Zn on Ga's site with added H near the interface of Al2O3 on GaN(0001), 3.4 Å into the GaN from interface 1, the Ga face, (0001), of GaN against Al2O3 / HISS (remark: one site in one model; not checked against measurements) / passivation reaction energy relative to H₂ molecules, with the Fermi level at GaN midgap (negative if exothermic): -0.41 eV
a Si dangling bond (backed by three Si) with added H near the interface of SiO2 on Si0.75Ge0.25(001) strained to Si, 0.8 Å into the Si0.75Ge0.25 from interface 2 / r²SCAN (remark: one site in one model; a lower structure may be missing; the same calculation in HSE06 missed its lab check) / passivation reaction energy relative to H₂ molecules, with the Fermi level at Si₀.₇₅Ge₀.₂₅ midgap (negative if exothermic): -1.04 eV